Simulation summary

BaMg2Ge2 (I4/mmm)
functional: DFT-r2SCAN
bulk modulus B: 48 GPa

Mg2IrBi (P4/mmm)
functional: DFT-r2SCAN
interband imaginary permittivity ε″ at 0.5 eV: 26
interband imaginary permittivity ε″ at 0.75 eV: 22
interband imaginary permittivity ε″ at 1 eV: 23
interband imaginary permittivity ε″ at 1.25 eV: 18
interband imaginary permittivity ε″ at 1.5 eV: 13
interband imaginary permittivity ε″ at 2 eV: 14

C9H6Cd2Cl3N7 (P2_1, No. 4)
functional: r2SCAN+rVV10
energy offset between the first and second valence bands: 0.00 eV

In9Rh4Sc11 (Cmmm, No. 65)
functional: DFT-r2SCAN
avg. Bader vol. (Sc): 12.3 Å³
avg. Bader vol. (Rh): 24.7 Å³
avg. Bader vol. (In): 29.0 Å³